DFT results

According to HSE06 on r²SCAN geometries, a Zn atom (bonded to 4 O; 2.63 Å from the defect) at interstitial H (charge -1; as a hydroxyl; nearest metals Zn at 2.2 Å, Zn at 2.2 Å, Zn at 2.6 Å, In at 2.7 Å and In at 2.9 Å) in a-InZnO (In:Zn = 1:2) (remark: such values missed their lab check; a learned potential made the glass; it may ionize in a larger cell; metals trap two of the electrons, and in HSE06 such forms are almost never as stable as charge +1) has a zinc-67 quadrupolar coupling C_Q of -20.8 MHz.
According to HSE, the F(O)–Hf(Zr) center in monoclinic ZrO₂ (space group No. 14) (charge 0, spin 1/2, on the O site with 3 Zr at a mean 2.09 Å, about C1 symmetry, nucleus: F with 1 Hf at 2.12 Å and 2 Zr at 2.23 to 2.29 Å, part of the defect, 2.23 Å from the atom with the most spin) (remark: in a test radical the isotropic part was over 25% off the all-electron value) has a smallest-magnitude principal value of the ¹⁹F hyperfine tensor of -2.38 MHz, a ¹⁹F hyperfine A-tensor eigenvalue with the second-largest absolute value of -4.61 MHz, a largest-magnitude principal value of the ¹⁹F hyperfine tensor of 66.3 MHz and a core-polarization contribution to the isotropic ¹⁹F hyperfine constant of -12.5 MHz.
According to GGA-PBEsol, randomly placed Pt atoms on Cu sites in CuAl2 (space group I4/mcm) (2.9 per 100 lattice sites, or 9% of the Cu sites) has a shortest Pt–Pt distance of 2.66 Å, a closest Pt···Cu contact of 2.45 Å, a closest Pt···Al contact of 2.55 Å, a shortest Cu–Cu distance of 2.31 Å, a closest Cu···Al contact of 2.52 Å and a shortest Al–Al distance of 2.68 Å.
According to r²SCAN, a Ga atom (bonded to 4 O; 3.28 Å from the defect) at an O vacancy (charge 0; the missing O was bonded to 2 In and 1 Ga; nearest metals In at 1.6 Å, Ga at 1.8 Å, In at 2.7 Å, Ga at 3.0 Å and Ga at 3.3 Å) in a-InGaO (In:Ga = 1:2) (remark: such values missed their lab check; a learned potential made the glass; the sign means little, as η is near 1) has a quadrupole interaction constant C_Q of the ⁷¹Ga nucleus of -15.0 MHz and an EFG asymmetry parameter η of 0.90.
According to PBEsol on HSE06 geometries, the Sn(Ga)–Fᵢ center in hexagonal GaN (charge +1, spin 1/2, about C1 symmetry, nucleus: Sn with 4 N at 2.05 to 2.07 Å and 1 F at 2.23 Å, part of the defect, 4.08 Å from the atom with the most spin) (remark: the isotropic part lacks core polarization) has an a_iso(¹¹⁹Sn) of 10.8 MHz and a ¹¹⁹Sn dipolar hyperfine coupling T (A∥ = a_iso + 2T) of -1.43 MHz.
According to HISS, the oxygen-vacancy–nitrogen complex near the interface of SiO₂-capped polar Al₀.₂₅Ga₀.₇₅N (1.0 Å into amorphous SiO₂ from interface 1 (metal-polar Al₀.₂₅Ga₀.₇₅N(0001)/SiO₂)) (remark: one site in one model; includes a wider rearrangement of the stack; not checked against measurements) has a binding energy of N relative to a free N atom (positive if bound), charge state +2 before and after binding of 2.74 eV, a binding energy (BE) relative to gas-phase atomic N (E_F − E_VBM = 0 in Al₀.₂₅Ga₀.₇₅N, positive means bound) of 2.79 eV and a binding energy relative to an isolated N atom with the Fermi level at midgap of Al₀.₂₅Ga₀.₇₅N (positive = bound) of 4.35 eV.
At the HSE level, interstitial Mn in GaAl7N8 (space group Cm) (an ordered alloy) (remark: a lower state may be missing; a charge may not be stable; this method missed its lab check on levels) shows a 0–0 transition energy for hole capture starting from charge state -1 of 4.94 eV, a lattice relaxation energy for hole capture by the -1 charge state of 1.18 eV, an average phonon energy ⟨ħω⟩ for hole trapping at a defect of charge -1 of 56 meV, a HR factor S, lower limit (h⁺ capture, charge state -1) of 21.2, a classical hole capture barrier from the configuration coordinate diagram (initial charge -1) of 3.01 eV and a peak photon energy emitted if hole capture by the -1 charge state is radiative of 3.76 eV.
At the LAK on r²SCAN geometries level, an O atom (bonded to 3 In and 1 Zn; 2.79 Å from the defect) at interstitial H (charge -1; as H on metal; nearest metals In at 1.8 Å, Zn at 1.9 Å, In at 2.8 Å, Zn at 2.9 Å and In at 2.9 Å) in amorphous In-Zn oxide (In:Zn = 5:1) (remark: such values missed their lab check; a learned potential made the glass; usually not the lowest form at this charge; the sign means little, as η is near 1) shows a ¹⁷O QCC (C_Q) of 1.99 MHz.
At the TASK level, an O vacancy with added N near the interface of amorphous Al2O3 on amorphous InGa3Zn2O8 (5.2 Å into the amorphous Al2O3 from interface 1) (remark: one site in one model; the defect moves or rebonds away from this site; includes a wider rearrangement of the stack; the same calculation in HSE06 missed its lab check) shows a thermodynamic charge-state transition energy (+5/+3) measured from the valence band top of amorphous InGa₃Zn₂O₈ of 0.53 eV.
According to r²SCAN with HSE06 band edges, vanadium at the silicon position in zircon-type HfSiO₄ (remark: such peaks were too low in GaN; this method missed its lab check on levels) has a PL peak position for radiative electron capture by the +1 charge state of 2.61 eV.
According to r²SCAN, a Ga vacancy with added H near the interface of amorphous HfO₂ on amorphous InGaZnO₄ (1.0 Å from interface 1 on the amorphous InGaZnO₄ side) (remark: one site in one model; includes a wider rearrangement of the stack; an unsure charge correction; its depth differs with its charge; not checked against measurements) has a ΔE_pass relative to H₂ molecules, E_F at mid-gap of a-InGaZnO₄ (negative = exothermic) of -2.10 eV.
According to LDA, perovskite-type BaTiO₃ in which yttrium replaces 3 of the barium atoms and aluminum replaces 3 of the titanium atoms in 8 formula units (P1, one SQS, σ_ij = 0, pseudocubic frame with a ≤ b ≤ c) (remark: not checked against measurements) has a unit-cell edge length a of 3.838 Å, a cell parameter along the b axis of 3.851 Å, a c of 3.863 Å and a formula-unit volume of 57.11 Å³.
At the GGA-PBEsol level, randomly placed In atoms on Ru sites in Ru (space group P63/mmc) (3.1 per 100 lattice sites) shows a shortest In–In distance of 2.74 Å, a closest In···Ru contact of 2.66 Å and a shortest Ru–Ru distance of 2.51 Å.
According to HSE, the Ge(Al)–v(Al) center in wurtzite AlN (charge +1, spin 3/2, about Cs symmetry, nucleus: Al with 4 N at 1.87 to 1.89 Å, 1.88 Å from the atom with the most spin, mean of 2 alike) has a net unpaired spin inside the atomic Voronoi polyhedron of 0.000 electrons, a N_s↑ − N_s↓ in the atom's PAW sphere of -0.003 electrons, an integrated p spin density inside the atomic PAW sphere of -0.005 electrons and a N_d↑ − N_d↓ in the atom's PAW sphere of 0.004 electrons.
At the RPBE//rev-vdW-DF2 level, the reaction Al(Me-amd)(C₂H₅)₂* → Al(C₂H₅)₂* + Me-amd* on Al-terminated NiAl(100) (Me-amd: N,N'-dimethylacetamidinate) shows a saddle-point energy with respect to the gaseous reactant of -0.40 eV.
At the PBE0-D3(BJ) on r²SCAN+rVV10 geometries level, the reaction Si-O + H2S → Si-SH + H-O of one molecule with one Si-O bond in amorphous SiOCN with 11% H (modelled as Si40O40N18C10H14) (at one 1.63 Å bond picked for a low transition state, with the attacked Si bonded to 4 O, and the leaving O to 2 Si at an angle of 156° to the bond) (remark: the same calculation in r2SCAN+rVV10 missed its lab check on reaction energies; the glass is a bond-switching model) shows a net reaction energy E_rxn (reference: molecule in vacuum and empty glass matrix, negative values favorable) of 0.05 eV.